Computed values

| Crystal | Space group | System | Functional | Remark | Result |
|---|---|---|---|---|---|
| AlTi2C | P63/mmc | rhenium dopant on a titanium site | PBEsol on r2SCAN geometries | not checked against measurements | defect formation energy of dissolved Re, chemical potentials fixed by bulk Re and bulk Ti 0.70 eV |
| AlN | - | gallium dopant on an aluminum site next to a titanium dopant on an aluminum site, charge 0, spin 1/2, about C1 symmetry, nucleus: Al with 4 N at 1.87 to 1.90 Å, 3.15 Å from the atom with the most spin | r2SCAN on HSE06 geometries | - | quadrupole coupling constant CQ(²⁷Al) 1.76 MHz; N↑ − N↓ in the atom's Voronoi cell 0.004 electrons |
| cubic Y2O3 | Ia-3 | Zn on Y's site, on the Y site with 6 O neighbours at a mean 2.28 Å, net spin 2 μB at charge +1 and 1 μB at charge 0 | HISS | the same atoms are lower as another defect; such values missed their lab check | emission FWHM at 0 K for electron capture in charge state +1 0.56 eV |
| β-Si3N4(0001) with 6.0 F and 6.0 NH per nm² | - | reaction Si* + F* + CH3SH(g) → Si(SCH3)* + HF(g) at a top Si atom (originally bonded to 3 N and 1 F), 1.50 nm² cell | ωB97M-V//r2SCAN+rVV10 | not checked against measurements | ligand uptake energy (negative = exothermic) 0.91 eV |
| W2C | P-31m | Sn impurity, chemical potentials bounded by the elemental phases or spontaneous vacancy formation, competing compounds not considered | optB86b-vdW on r2SCAN geometries | the same calculation in r2SCAN missed its lab check; this route is in doubt | activation energy for W-vacancy-mediated diffusion at equilibrium under W-rich conditions, referenced to the most stable site 3.99 eV; activation energy for W-vacancy-mediated diffusion at equilibrium under C-rich conditions, referenced to the most stable site 3.91 eV |
| bare Al(111) | - | surface Al atom (bonded to 9 Al, and to N of the adsorbate; level with the adsorbate-free surface's top heavy atom; one of 3 alike) beside the adsorbed product of the step NH2* → NH* + H* (earlier: NH2 is adsorbed alone), coverage 0.91 per nm² | PBEsol ΔSCF on r2SCAN+rVV10 geometries | its lab check passed, but had no case like this; the product may have lower forms | BE(Al 2p3/2) relative to the Fermi edge with single-line experimental calibration 72.93 eV; Al 2p3/2 binding energy shift relative to the substrate peak 0.28 eV |
| InP | - | niobium dopant on an indium site, N↑ − N↓ equivalent to 1 μB at q = +1 and 2 μB at q = 0 | DD-r2SCAN | such values missed their lab check | reorganisation energy λ for q = +1, starting at the q = 0 equilibrium geometry 0.14 eV; HR factor, q = +1, starting at the q = 0 geometry 5.8; effective phonon energy at charge +1, +1/0 configuration coordinate 22 meV; reorganisation energy λ for q = 0, starting at the q = +1 equilibrium geometry 0.14 eV; HR factor, q = 0, starting at the q = +1 geometry 5.7; effective phonon energy at charge 0, +1/0 configuration coordinate 23 meV |
| dissociative (e,2e) ionization of gas-phase In(SiCl3)Cl2 to SiCl3⁺ and neutral InCl2 | - | - | CCSD(T)//ωB97X-D3(BJ) | not checked against measurements | 0 K thermochemical limit for the reaction 10.39 eV |
| amorphous oxide with a metal composition of In:Ga:Zn = 1:4:1 | - | O atom (bonded to 3 Ga and 1 Zn at 1.84 to 2.19 Å), non-defective cell, melt-quench realization 4 | r2SCAN with semicore states | such values missed their lab check; a learned potential made the glass | ¹⁷O C_Q 3.48 MHz |
| gas-phase ligand-exchange reaction MoH2(O)Cl2 + SiH4 → MoH3(O)Cl + SiH3Cl | - | - | PW6B95-D3(BJ)//ωB97X-D3(BJ) | not checked against measurements | ΔHr(T = 298 K) 5.3 kJ/mol |
| gaseous SeH(NEt2) | - | name: (diethylamido)hydridoselenium | r2SCAN-D4//ωB97X-D3(BJ) | not checked against measurements | vertical ionization energy 8.50 eV; EA (adiabatic, anion made up of loosely associated fragments) 0.81 eV; vertical detachment energy of the anion (weakly bound fragments) 2.58 eV |
| gaseous Hf(NHtBu)(OMe)3 | - | name: (tert-butylamido)trimethoxohafnium | ωB97M-V without VV10//ωB97X-D3(BJ) | not checked against measurements | mean static electronic polarizability volume α′ 22.7 Å^3 |
| Ge-doped AlN (P63mc, 2.78% of Al sites substituted, 1.3×10²¹ cm⁻³) | - | periodic dopants in the neutral charge state, lattice vectors of the r2SCAN-relaxed undoped host, spin-orbit effects omitted | HSE06 on r2SCAN geometries | not checked against measurements; the conduction band edge is ill-defined | doping-induced shift of the lowest sublevel of the split Ec (minority spin, ↓) -0.460 eV; minority-spin CB edge spectral weight in the lowest split component 61 %; minority-spin CB edge shift (doped − undoped), second-lowest split level 0.493 eV; minority-spin spectral weight of the second-lowest level of the split conduction band edge 38 % |
| single S atom on suspended graphene containing a 21.8° pentagon-heptagon tilt grain boundary | - | - | HSE06-D3(BJ) on r2SCAN+rVV10 geometries | r2SCAN+rVV10 missed the one such barrier measured; bonds of the sheet break open; partly strain, at r2SCAN+rVV10's lattice constant | transition-state energy for permeation relative to the free atom 4.48 eV; energy at the highest point of the path through the sheet, relative to an adatom on the pristine sheet 5.01 eV |
| SiH4 adsorbate on the NiSi(111) slab with mixed Ni–Si termination and a pre-existing adlayer of 1.7 CH2CHCH2 units per nm² | - | in-plane cell area 1.16 nm² | RPBE//rev-vdW-DF2 | the same calculation in rev-vdW-DF2 missed its lab check on clean surfaces; it may split as it lands; it binds differently on the clean surface | change in adsorption energy relative to the clean surface (positive = weaker binding) 0.16 eV |
| Al3Zr4 | P6/mmm | nitrogen interstitial next to a zirconium monovacancy, vacancy on Zr Wyckoff site 2d | LAK + defect scattering theory | not checked against measurements; probably only metastable against splitting into two defects | Tr(Δρ0)/(3c) (c → 0) 70.4 μΩ cm per at.% |
| gas-phase dissociation Te(NMe2)(OH)⁺ → Te(OH) + NMe2⁺ (rearranged) | - | - | ωB97M-V//ωB97X-D3(BJ) | not checked against measurements | dissociation energy D_0 0.14 eV |
| single Pd-for-Zr substitution 4.6 Å under the terminating Si plane of ZrSi2(021) | - | cell axes ordered c < a < b | r2SCAN+rVV10 on rescaled rev-vdW-DF2 geometries | the same calculation in rev-vdW-DF2 missed its lab check on pure metals | E_f(Pd_Zr) with respect to solid Pd and Zr 3.14 eV |
| H-Ge(111) surface with each top Ge atom singly terminated | - | etch step (*Ge)SiI3 + H2O(g) → *GeH + SiI3(OH)(g) (H2O breaking the last Si-Ge back bond), simulation cell of 1.25 nm² | transition-state theory on RPBE//r2SCAN+rVV10 | r2SCAN+rVV10 missed its lab check on barriers | log base 10 of the number of barrier crossings per second per open site from the gas at 25 °C and 1 Torr -23.6; log base 10 of the number of barrier crossings per second per open site from the gas at 250 °C and 1 Torr -12.5; log base 10 of the number of barrier crossings per second per open site from the gas at 600 °C and 1 Torr -6.5 |
| In-Ga-O in the amorphous phase (In:Ga at. ratio 1:2) | - | O atom (bonded to 1 In and 2 Ga; 3.30 Å from the defect) at an O vacancy (charge 0; the missing O was bonded to 2 In and 1 Ga; nearest metals Ga at 1.6 Å, In at 1.7 Å, In at 2.7 Å, In at 2.9 Å and Ga at 3.4 Å) | r2SCAN meta-GGA | such values missed their lab check; a learned potential made the glass | ¹⁷O C_Q 5.97 MHz; EFG asymmetry parameter η 0.35 |
| Ce-doped wurtzite ZnO with Ce on 4.17% of cation sites and charge-compensating vacancies on 4.17% of cation sites | - | cell relaxed to zero stress, single Zn44Ce2O48 SQS, lowest-energy polarization inversion path found with no imposed uniformity, 48 f.u. | GGA-PBEsol | not checked against measurements | polarisation switching barrier 53.1 meV per formula unit |
| gaseous Sc(OH)(OEt)2 | - | name: diethoxo(hydroxo)scandium | binary-encounter-Bethe (BEB) theory on G0W0 levels//ωB97X-D3(BJ) | not checked against measurements | 10 eV total electron ionisation (EI) cross-section 0.0169 Å²; 12 eV total electron ionisation (EI) cross-section 0.819 Å²; 15 eV total electron ionisation (EI) cross-section 2.91 Å²; 20 eV total electron ionisation (EI) cross-section 7.52 Å²; 30 eV total electron ionisation (EI) cross-section 14.2 Å²; 50 eV total electron ionisation (EI) cross-section 20.0 Å² |
| the reaction Si2Cl6* → 2 SiCl3* on Si-terminated IrSi(011) (axes b < a < c) precovered with 5.1 F per nm² | - | 1.57 nm² cell | optB88-vdW//rev-vdW-DF2 | the same calculation in rev-vdW-DF2 missed its lab check on clean surfaces' barriers; only an estimate, as no saddle converged | barrier height from the adsorbed reactant to the transition state 2.44 eV; Ea,app (from the gas-phase reactant) 1.67 eV |
| GaP | - | zirconium dopant on a gallium site, charge -1, spin 1, about Td symmetry, nucleus: Ga with 4 P at 2.36 Å, 6.69 Å from the atom with the most spin, mean of 12 alike | PBEsol on HSE06 geometries | a mean over unlike nuclei or directions; the isotropic part lacks core polarization | A_iso(⁶⁹Ga) 8.25 MHz; b(⁶⁹Ga) (axial hf term, A∥ = a + 2b) 0.07 MHz |
| pristine GaN(10-10) | - | O atom (bonded to C, and to Ga of the surface) of intact adsorbed hexafluoroacetylacetone (enol), surface coverage 1.01 nm⁻² | r2SCAN ΔSCF on r2SCAN+rVV10 geometries | not checked against measurements; at best metastable, as a reacted form is lower | O 1s CLBE shift referenced to the O bonded to C in the free Hhfac molecule -1.74 eV; initial-state part of the O 1s shift (relative to O bonded to C in gaseous Hhfac) -0.14 eV; O 1s CLS, final-state (screening) term, relative to O bonded to C in gaseous Hhfac -1.60 eV |
| a Si vacancy near the interface of Si4O5N2 on Si(001) | - | 7.7 Å into the Si from interface 1, at a site bonded to 4 Si | HSE06 hybrid DFT | one site in one model; a broken-symmetry spin state | net magnetic moment (spin only) in charge state 0 0.00 Bohr magnetons; shortest Si–Si internuclear distance across the vacancy with defect charge q = 0 2.77 Å; highest Hirshfeld atomic spin density, on Si, q = 0 -0.45 Bohr magnetons |
| bare wurtzite ZnO(10-10) | - | ordered monolayer of the phosphonic acid C11H25O4P (R-PO(OH)2 → RPO3H* + H*, R = 11-hydroxyundecyl, H* on a surface anion), surface density 2.98 molecules per nm², 1 in each cell | rev-vdW-DF2 | not checked against measurements | SAM formation energy per molecule vs the unfunctionalized surface and gas-phase precursor (negative if exothermic) -4.02 eV; areal reaction energy ΔE/A (uncoated surface and gas as reference, ΔE < 0 favorable) -12.0 eV/nm² |
| amorphous oxide with a metal composition of In:Ga:Zn = 3:1:1 | - | O atom (bonded to 2 In and 1 Ga; 3.24 Å from the defect) at an O vacancy (charge 0; the missing O was bonded to 4 In; nearest metals In at 1.8 Å, In at 2.1 Å, In at 2.4 Å, In at 2.6 Å and In at 3.8 Å) | HSE06 on r2SCAN geometries | such values missed their lab check; a learned potential made the glass | ¹⁷O C_Q 4.69 MHz |
| Ga-Zn-O in the amorphous phase (Ga:Zn at. ratio 1:1) | - | Ga atom (bonded to 4 O; 2.56 Å from the defect) at an O vacancy holding two H (charge +2; as one H on metal and a hydroxyl; the missing O was bonded to 2 Ga and 1 Zn; nearest metals Ga at 1.9 Å, Ga at 1.9 Å, Ga at 3.5 Å, Zn at 3.8 Å and Ga at 3.8 Å) | HSE06 on r2SCAN geometries | such values missed their lab check; a learned potential made the glass; includes a lasting rearrangement of the glass | ⁷¹Ga NMR quadrupolar coupling parameter C_Q -28.9 MHz |
| O_C defect near the polar-face SiO2/4H-SiC interface | - | 0.5 Å deep in 4H-SiC from interface 1, SiO2 on the (0001) Si face, 4-fold Si-coordinated site | r2SCAN meta-GGA | one site in one model; its depth differs with its charge; the same calculation in HSE06 missed its lab check | effective electron correlation energy, U_eff, of the defect in charge state +1 0.58 eV |
| gas-phase fragmentation of PH2(NiPr2)⁺ to neutral PH2 and a rearranged NiPr2⁺ ion | - | - | ωB97M-V//ωB97X-D3(BJ) | not checked against measurements; the ion is at best metastable | dissociation energy D_0 -0.09 eV |
| ferroelectric o-phase (Pca21) Hf0.5Zr0.5O2 (001) layer between two grounded N-terminated TiN (111) contacts | - | 8 cation planes thick, ordered alloy, rock-salt TiN strained to fit the film, abrupt single-domain model, polarization counted from cubic fluorite, with 1/2 O added and 1/2 H added for each outermost cation at its top interface, polarized away from the top interface | HSE06 band edges on the r2SCAN+rVV10 line-up | this method missed its lab check; an electrode reconstructed | electron barrier height for polarization directed away from the interface 3.73 eV; EC − EF at the interface that the polarisation points towards 4.81 eV; hole barrier height for polarization directed away from the interface 2.09 eV; EF − EV at the interface that the polarisation points towards 1.01 eV |